DFT results

Q: What does DFT (PBEsol) give for Cs4CdNi3F12 [R-3m] (+3.6% biaxial strain in the (0001) plane, other dimensions held)?
A: The total magnetic moment per atom is 0.30 μB/atom.

Task: estimate the DFT (PBEsol) result for half-Heusler MnPtSn [#216].
Answer: total magnetic moment per atom 1.19 μB/atom
In the lab, it shows a saturation moment per atom of 1.17 μB (ground state).